Calculated properties

Compound	Space group	Functional	m_h* (harmonic average over directions) [mₑ]
SnGeSiN4	#74	r2SCAN meta-GGA	0.626